We ran optB88-vdW//PBE0-D3(BJ) on the gas-phase reaction Ru(cod)(CO)3 → Ru(CO)3 + cod (cod: 1,5-cyclooctadiene) (remark: not checked against measurements) and found that its reaction enthalpy at 298 K is 229.9 kJ/mol.
When the gas-phase ligand exchange NbF5 + Al(N(CH3)2)3 → Nb(N(CH3)2)F4 + Al(N(CH3)2)2F is calculated with PBE0-D3(BJ)//ωB97X-D3(BJ) (remark: not checked against measurements), the enthalpy of reaction at 298 K is -63.0 kJ/mol.
When the gas-phase reaction cyclo[CH(CH3)CH2CH2CH2CH2CH2] → cyclo[CH(CH3)CH2CH2CHCHCH2] + H2 is calculated with ωB97M(2)//PBE0-D3(BJ) (remark: not checked against measurements), the reaction enthalpy at 298 K is 124.4 kJ/mol.
When the gas-phase oxidative addition Ir(C2H4)(acac) + SiH4 → IrH(C2H4)(SiH3)(acac) (acac: acetylacetonate) is calculated with PBE0-D3(BJ)//ωB97X-D3(BJ) (remark: the same calculation in ωB97M-V missed its lab check on transition metals' reaction enthalpies), the enthalpy of reaction at 298 K is -239.7 kJ/mol.